First-principles data

the reaction Al(CH3CH(CH2)CH3)(iPr-amd)* → Al(iPr-amd)* + CH3CH(CH2)CH3* on Al-terminated NiAl(100), iPr-amd: N,N'-diisopropylacetamidinate
functional: rev-vdW-DF2
remark: this method puts whole depositions too far uphill
reaction energy relative to isolated adsorbed species, without coadsorbate interactions: -0.09 eV

adsorbed H atom on the Al-terminated Al$_3$Ta(110) surface precovered with 6.5 I atoms/nm², A = 1.4 nm²
functional: rev-vdW-DF2
remark: the surface itself rearranges; the layer rearranges into a lower form than its reference
net Bader charge of the adsorbate: -0.69 e
work function shift upon adsorption: -0.05 eV
harmonic ν$_{max}$ of the adsorbate: 1605 1/cm

the gas-phase abstraction Al(C2H5)3 + NH2 → Al(CH3CH)(C2H5)2 + NH3
functional: PBE0-D3(BJ)//ωB97X-D3(BJ)
enthalpy change from reactants to products at 298 K: -62.1 kJ/mol

HfN [Fm$\bar{3}$m, no. 225], substitutional Pd impurity at the N site
functional: DFT-r2SCAN
remark: not checked against measurements
defect formation energy of dissolved Pd, chemical potentials set by bulk Pd and N$_2$: 6.55 eV

GaInO$_4$Zn [R3m, no. 160], substitutional Cr impurity at the In site, ordered configuration, charge state 0, spin S = 3/2
functional: HSE06 (partly with r²SCAN force constants) + T-matrix
remark: not checked against measurements; leaves out scattering by the defect's spin or reorientation; the real, disordered material conducts heat much less well
lowest resonance frequency of phonon scattering from scattering phase shifts, sharp and broad resonances alike: 4.1 THz

monoclinic O$_2$Zr, substitutional Cu impurity at the Zr site, overall spin moment 2 μB when the defect charge is +1, 1 μB when it is 0
functional: DFT-HSE06
remark: the same atoms are lower as another defect; such energies were too low in their lab check
vertical luminescence energy for conduction-band electron capture, initial defect charge +1: 3.75 eV

amorphous Ga-Zn-O with Ga:Zn = 1:1, Ga atom (bonded to 4 O; 3.13 Å from the defect) at an O vacancy holding one H (charge +1; as H on metal; the missing O was bonded to 2 Ga and 1 Zn; nearest metals Ga at 1.8 Å, Zn at 2.0 Å, Ga at 3.1 Å, Ga at 3.5 Å and Zn at 3.6 Å)
functional: DFT-r2SCAN
remark: such values missed their lab check; a learned potential made the glass; the sign means little, as η is near 1
⁷¹Ga quadrupolar coupling constant C_Q: -17.0 MHz
electric field gradient asymmetry parameter: 0.95

oxygen vacancy near the HfO$_2$/Ge(001) interface, 0.4 Å into the amorphous HfO2 from interface 1, the upper (001) face of Ge against HfO2, at a site bonded to 2 Ge + 1 Hf
functional: DFT-r2SCAN
remark: one site in one model; one charge is only metastable; a nearby site is lower; a lower state of another sort isn't counted; includes a wider rearrangement of the stack; the carrier is trapped on other atoms nearby; a lower structure may be missing; a broken-symmetry spin state; the same calculation in HSE06 missed its lab check
E(+2/+1) − E$_V$, with E$_V$ of Ge: -0.28 eV

amorphous In-Ga-Zn oxide (In:Ga:Zn = 1:3:6), Ga atom (bonded to 4 O at 1.80 to 1.93 Å), defect-free, quenched sample 6
functional: r²SCAN with semicore states
remark: such values missed their lab check; a learned potential made the glass
⁷¹Ga quadrupolar coupling constant C_Q: -23.2 MHz

GeSe$_2$ in non-crystalline form, one Xe atom, min.-energy site, 1 cell, d(center–nearest atom) = 3.58 Å in pristine glass, min. contact d(Xe···Se) = 3.75 Å
functional: PBE0-D3(BJ) on r²SCAN+rVV10 geometries
remark: not checked against measurements; a learned potential made the glass
incorporation energy relative to the isolated gas species (negative if bound): -0.40 eV

N on O's site with added F near the interface of amorphous SiO2 on amorphous InGaZnO4, 6.5 Å into the amorphous InGaZnO4 from interface 1
functional: DFT-HSE06
remark: one site in one model; a metastable level; the glass itself may hold the carrier; includes a wider rearrangement of the stack; its depth differs with its charge; this method missed its lab check
(0/-1) charge transition level above the VBM of amorphous InGaZnO$_4$: 2.38 eV

Si0.5Ge0.5(100)-(2×1), with one Cl on each dimer atom, etch step (*Si)2SiCl2 + Cl2(g) → (*Si)SiCl3 + *SiCl (Cl2 breaking the Si-Si back bond; once the site has reacted with 1 Cl2), at the Si that starts bonded to Cl at 2.04, Cl at 2.06, Si at 2.33 and Si at 2.33 Å, whose 2.33 Å bond breaks, 1.22 nm² cell
functional: r²SCAN+rVV10
remark: this method missed its lab check on barriers; a higher saddle may lie on the way; a lower path may exist; includes the strain of a crowded layer; one random arrangement of the alloy
ΔE‡ relative to the adsorbed reactants: 0.97 eV
barrier height relative to the separated reactants: 0.76 eV
reverse barrier: 3.49 eV
overall forward barrier (maximum energy rise between any two states in reaction order): 0.97 eV